DFT results

Sr3TeO4Br2 (space group Amm2) | r2SCAN | ⟨V_Bader⟩(Sr) 18.3 Å³ | ⟨V_Bader⟩(Te) 20.1 Å³ | ⟨V_Bader⟩(Br) 39.3 Å³ | ⟨V_Bader⟩(O) 15.2 Å³
Bi2Sc6As (space group #189) | r2SCAN | arsenic 4s occupation number per atom 1.5 | barycentre of the filled part of the As 4s band referenced to the Fermi energy -11.71 eV | arsenic 4p occupation number per atom 4.0 | barycentre of the filled part of the As 4p band referenced to the Fermi energy -3.80 eV